DFT results

Calculations on the reaction ZnEt2 → ZnEt* + Et* (ZnEt2 = diethylzinc) at a full inhibitor layer of (dimethylamino)trimethylsilane (bound by SiMe3(NMe2) → SiC5H14N* + ½ H2; 2.0 per nm²) on bare Mo(110) (1.54 nm² cell) with r2SCAN+rVV10 (remark: not checked against measurements; a lower path may exist; from a constrained structure, not a true saddle; the inhibitors move aside, over an unknown barrier; the top may be a constrained point on the way into the layer) yield an E_TS − E(separated reactants) of -0.33 eV and a ΔE_TS, inhibited minus uninhibited surface, each at its best site of 1.69 eV. With optB88-vdW//r2SCAN+rVV10, we obtain for the reaction AlEt3 → C6H14Al* + H* (by C-H scission; AlEt3 = triethylaluminium) at a full inhibitor layer of (dimethylamino)trimethylsilane (bound by SiMe3(NMe2) → SiC5H14N* + ½ H2; 2.0 per nm²) on bare W(110) (1.48 nm² cell) (remark: not checked against measurements; the top may be a constrained point on the way into the layer) an E_TS − E(separated reactants) of -0.07 eV and a ΔE_TS, inhibited minus uninhibited surface, each at its best site of 1.67 eV. Calculations on the reaction Ti-O + HF → Ti-F + H-O of one molecule with one Ti-O bond in TiO2 with an amorphous structure (lowest obtained in a survey of bonds of the same type) with PBE0-D3(BJ) on r2SCAN+rVV10 geometries (remark: barely checked against measurements; a learned potential made the glass; probably about 0.2 eV too low, to judge by coupled cluster on molecules; the search is unsure in glasses with a metal; the molecule may have easier ways to react; the attacked bond doesn't fully break; the energy may include a settling of the glass) yield a TS energy (relative to the isolated molecule and bare glass) of 0.00 eV. With optB88-vdW//r2SCAN+rVV10, we obtain for the reaction O-[C3H9Si]* + Ru(EtCp)(dmpd) → O-Ru(EtCp)* + [C3H9Si]dmpd (Ru(EtCp)(dmpd) = (2,4-dimethylpentadienyl)(ethylcyclopentadienyl)ruthenium) at a full inhibitor layer of (dimethylamino)trimethylsilane (bound by SiMe3(NMe2) + H* → SiC3H9* + C2H7N; 0.7 per nm²) on model SiOCH: methylated a-SiO2, 2.8 Si-CH3 nm⁻², 1.4 OH nm⁻² (1.45 nm² supercell) (remark: not checked against measurements; one patch of a glass that a learned potential made; the slab may have a lower form) an E_TS − E(separated reactants) of 2.23 eV, a reaction barrier from the adsorbed state of 3.15 eV, a reaction energy to the adsorbed products, relative to the separated reactants of 0.90 eV and an energy of the separated products relative to the separated reactants of 2.70 eV. With PBE0-D3(BJ) on r2SCAN+rVV10 geometries, we obtain for the reaction Ti-O + H2O → Ti-OH + H-O of one molecule with one Ti-O bond in TiSi2O6 with an amorphous structure (at one 2.18 Å bond selected for low transition-state and product energies, attacked Ti coordinated by 6 O, leaving O by 3 Ti, Ti–O–Ti angles of 92° and 98° to the breaking bond) (remark: barely checked against measurements; a learned potential made the glass; other bonds change too; probably about 0.2 eV too low, to judge by coupled cluster on molecules; the search is unsure in glasses with a metal) a TS energy (relative to the isolated molecule and bare glass) of -0.48 eV and a transition-state energy above the molecule's lowest state beside the bond of 0.52 eV. With rev-vdW-DF2//r2SCAN+rVV10, we obtain for the reaction MoCl5 → MoCl4* + Cl* at a full inhibitor layer of 1,2,4-triazole (bound by triazole → C2H2N3* + ½ H2; 5.6 per nm²), less one molecule per cell, on bare TiN(100) surface (1.78 nm² supercell) (remark: not checked against measurements; from a constrained structure, not a true saddle) an E_TS − E(separated reactants) of -2.33 eV and a ΔE_TS, inhibited minus uninhibited surface, each at its best site of 2.49 eV. Calculations on the reaction Si-N + H2 → Si-H + H-N of one molecule with one Si-N bond in Si3N4 with an amorphous structure (lowest obtained in a survey of bonds of the same type) with r2SCAN+rVV10 (remark: barely checked against measurements; a learned potential made the glass; probably about 0.2 eV too low, to judge by coupled cluster on molecules) yield a TS energy (relative to the isolated molecule and bare glass) of 1.50 eV. With r2SCAN+rVV10, we obtain for the reaction P-O + H2O → P-OH + H-O of one molecule with one P-O bond in PSG with a 1:8 P:Si atomic ratio (modeled as Si32P4O74) (mean of representative bonds, n = 3) (remark: barely checked against measurements; the glass is a bond-switching model; probably about 0.2 eV too low, to judge by coupled cluster on molecules; the H passes by way of another atom; at some sites a higher saddle may lie on the way) a TS energy (relative to the isolated molecule and bare glass) of 1.41 eV. With PBE0-D3(BJ) on r2SCAN+rVV10 geometries, we obtain for the reaction Ga-O + H2O → Ga-OH + H-O of one molecule with one Ga-O bond in Ga2O3 with an amorphous structure (single typical site: bond length 1.82 Å, Ga under attack with 4 O neighbors, departing O with 3 Ga neighbors and angles to the bond of 119° and 133°) (remark: barely checked against measurements; a learned potential made the glass; other bonds change too; probably about 0.2 eV too low, to judge by coupled cluster on molecules; the search is unsure in glasses with a metal; the attacked bond doesn't fully break) a TS energy (relative to the isolated molecule and bare glass) of 1.25 eV and a transition-state energy above the molecule's lowest state beside the bond of 1.98 eV. With optB88-vdW//r2SCAN+rVV10, we obtain for the reaction Ta(NMe2)5 → C10H29N5Ta* + H* (by C-H scission; Ta(NMe2)5 = pentakis(dimethylamido)tantalum) at a full inhibitor layer of bis(dimethylamino)dimethylsilane (bound by SiMe2(NMe2)2 → SiC6H17N2* + ½ H2; 1.9 per nm²), less one molecule per cell, on Ru (0001), bare (1.57 nm² supercell) (remark: not checked against measurements) an E_TS − E(separated reactants) of -0.76 eV, a reaction barrier from the adsorbed state of 0.65 eV, a ΔE_TS, inhibited minus uninhibited surface, each at its best site of 0.55 eV and a reaction energy to the adsorbed products, relative to the separated reactants of -1.23 eV. With r2SCAN+rVV10, we obtain for the reaction HfCp(NMe2)3 → C11H22HfN3* + H* (by C-H scission; HfCp(NMe2)3 = (cyclopentadienyl)tris(dimethylamido)hafnium) at a full inhibitor layer of butylphosphonic acid (bound by BuPO3H2 → PC4H10O3* + ½ H2; 5.4 per nm²) on Cu (111), bare (1.48 nm² supercell) (remark: not checked against measurements; a surface atom is drawn up, over an unknown barrier; from a constrained structure, not a true saddle; the inhibitors move aside, over an unknown barrier) an E_TS − E(separated reactants) of 3.70 eV, a reaction barrier from the adsorbed state of 4.28 eV and a ΔE_TS, inhibited minus uninhibited surface, each at its best site of 4.34 eV. Calculations on the reaction O-H* + HfCp2Me2 → O-Hf(C5H5)Me2* + CpH (HfCp2Me2 = bis(cyclopentadienyl)dimethylhafnium) on hydroxylated monoclinic ZrO2(-111) facet bearing 4.5 bridging OH groups per square nanometer (1.33 nm² supercell) with HSE06-D3(BJ)//r2SCAN+rVV10 (remark: r2SCAN+rVV10 missed its lab check on barriers; a lower path may exist) yield an E_TS − E(separated reactants) of -0.67 eV.